- IGZO (P2/m), indium–oxygen divacancy, in the cation-ordered cell, at the In site with 6 O nearest neighbours (average bond 2.19 Å) and the O site with 3 In and 1 Zn nearest neighbours (average bond 2.12 Å), spin moment 1 μB for charge +2 and 2 μB for charge +1, with the charge-+1 state metastable: DD-r2SCAN (remark: one charge is never the lowest (negative U); from an extrapolated curve; such barriers missed their lab check, and real ones can be far lower) classical capture barrier from the configuration-coordinate curves (electron capture at charge +2) 0.05 eV, Marcus capture barrier (electron capture at charge +2) 0.07 eV, Marcus capture barrier (hole capture at charge +1) 1.72 eV
- polar orthorhombic hafnium oxide (Pca2_1), missing hafnium atom, total spin moment of 1 μB in the -3 charge state and 0 μB in the -4 charge state, with a metastable structure in the -4 charge state: DD-r2SCAN (remark: one charge is never the lowest (negative U); from an extrapolated curve; such barriers missed their lab check, and real ones can be far lower) classical capture barrier from the configuration-coordinate curves (hole capture at charge -4) 0.18 eV